Q: What does r²SCAN give for CoFeHf$_{4}$P$_{2}$ (No. 6)?
A: The states at the Fermi level per eV per atom of its element (Hf 5d) is 0.49, the states at the Fermi level per eV per atom of its element (Fe 3d) is 0.54, the states at the Fermi level per eV per atom of its element (Co 3d) is 0.58 and the states at the Fermi level per eV per atom of its element (P 3p) is 0.11.

Q: What does r²SCAN + SOC give for C$_{18}$H$_{14}$N$_{8}$ (No. 2)?
A: The valence spin splitting is 0.00 meV, the valence spin splitting coefficient α is 0.00 eV Å, the conduction spin splitting is 0.00 meV and the conduction spin splitting coefficient α is 0.00 eV Å.

Q: What does r²SCAN+U give for I$_{5}$K$_{2}$U (No. 62)?
A: The electron mass (along b) is 2.7 m_e, the electron mass (along a) is 3.5 m_e and the electron mass (along c) is 6.1 m_e.

Q: What does r²SCAN give for Y2RuIr (P4/mmm)?
A: The nearest neighbours (Y–Ir) is 2.95 Å and the nearest neighbours (Y–Ru) is 2.95 Å.

Q: What does r²SCAN give for CaCs$_{4}$F$_{12}$Pb$_{3}$ (No. 229)?
A: The field gradient Vzz (Cs) is -1.79 ×10²¹ V/m², the field gradient's asymmetry (Cs) is 0.00, the quadrupole coupling size (Cs) is 0.148 MHz, the highest NQR line (Cs) is 0.032 MHz, the field gradient Vzz (Ca) is 0.00 ×10²¹ V/m² and the field gradient Vzz (Pb) is 8.84 ×10²¹ V/m².

Q: What does r²SCAN+rVV10 give for Ag$_{6}$Cl$_{12}$Tc (No. 148)?
A: The mean Bader basin volume (Ag) is 18.9 Å³, the mean Bader basin volume (Tc) is 12.3 Å³ and the mean Bader basin volume (Cl) is 25.6 Å³.

Q: What does r²SCAN give for B$_{2}$LaPt$_{8}$Sr (No. 191)?
A: The reflectance (450 nm) is 54 %, the reflectance (550 nm) is 57 %, the reflectance (633 nm) is 61 % and the reflectance (650 nm) is 60 %.

Q: What does r²SCAN+rVV10 give for C$_{5}$Cl$_{5}$N (No. 7)?
A: The mean Bader basin volume (C) is 8.4 Å³, the mean Bader basin volume (N) is 14.5 Å³ and the mean Bader basin volume (Cl) is 28.0 Å³.